With DD-PBE0, we obtain for nitrogen substituting for oxygen in amorphous indium gallium zinc oxide (In:Ga:Zn = 5:1:3) (parent site O, CN = 4: Zn 2.06 Å, In 2.09 Å, In 2.12 Å, In 2.46 Å, Fermi level: CBM, references: ½N2, ½O2) (remark: a learned potential made the glass; not checked against measurements, and a related check on crystals missed; one site in one model) a ΔEf (charge +1) of 5.63 eV and a ΔEf (charge -1) of 3.92 eV.
With PBEsol ΔSCF on r²SCAN+rVV10 geometries, we obtain for a surface O atom (bonded to 2 H and Hf; accepting an H bond from O, donating 2 H bonds to O; 1.5 Å below the adsorbate-free surface's top heavy atom) beside reacted hexafluoroacetylacetone (enol) (split into C5HF6O2 (on Hf) and H (on O)) on amorphous HfO2 with a surface OH density of 6.7 nm⁻² (at a coverage of 0.84/nm²) (remark: its lab check passed, but had no case like this; one small patch, and a learned potential made the glass; other products may be lower) an O 1s binding energy (referenced to the vacuum level of the adsorbate-free surface, calibrated to one measured line) of 537.55 eV and an oxygen 1s core-electron binding energy shift (ΔCEBE) from the same level in the substrate of 3.04 eV.
Calculations on the reaction Zn(C2H5)2* → Zn vacancy + Zn(C2H5)2(g) at a top Zn atom (originally bonded to 4 F and 1 O) on surface-fluorinated wurtzite ZnO(10-10), θ(F) = 11.9 nm⁻² (A = 1.34 nm² per surface cell) with HSE06-D3(BJ)//r²SCAN+rVV10 (remark: not checked against measurements; a state may be metastable; the surface is metastable, as it has a lower form) yield a desorption energy of the etching product of 1.38 eV.
Calculations on a Zn atom (bonded to 4 O at 1.89 to 2.12 Å) in amorphous In-Zn mixed oxide with a molar In-to-Zn ratio of 2:1 (melt-quench model no. 2, without defects) with LAK on r²SCAN geometries (remark: such values missed their lab check; a learned potential made the glass) yield a nuclear quadrupole coupling constant C_Q of ⁶⁷Zn of -21.3 MHz.
With r2SCAN, we obtain for diffusion of the pair of substitutional S and a vacancy on Si sites along the (211) twin boundary in C11b WSi2 (remark: not checked against measurements) an energy of the defect at the boundary minus that of the same defect in bulk WSi2 of -1.72 eV.
With rev-vdW-DF2//r²SCAN+rVV10, we obtain for the reaction Al(CO)2* + 3 F* → Al vacancy + AlF3(CO)2(g) at a top Al atom (originally bonded to 5 F) on α-AlF3(01-12) at the pentacoordinated surface site (A = 1.92 nm² per surface cell) (remark: not checked against measurements; a state may be metastable) a desorption energy of the etching product of 2.91 eV.
With DD-PBE0 on HSE06 geometries, we obtain for F on O's site next to a vacancy of O in alpha-Al2O3 in R-3c (charge 0, spin 1/2, about C1 symmetry, nucleus: Al with 5 O at 1.88 to 2.01 Å, 2.71 Å from the atom with the most spin) a ²⁷Al CQ of -6.61 MHz and an integrated spin magnetization in the atom's Voronoi volume of 0.187 electrons.
Calculations on the recoil ejection of Cl from the surface of initially clean Cu(100) with 3.9 Cl atoms added per nm² (T = 0 K, cell area A = 1.01 nm², outward recoil ⊥ surface, outermost Cl bound to 4 substrate Cu atoms) with RPBE on r²SCAN geometries (remark: the same calculation in r2SCAN missed its lab check on differences between elements' cohesive energies) yield a vertical dissociation energy for removing a neutral chlorine atom at fixed geometry of 2.90 eV.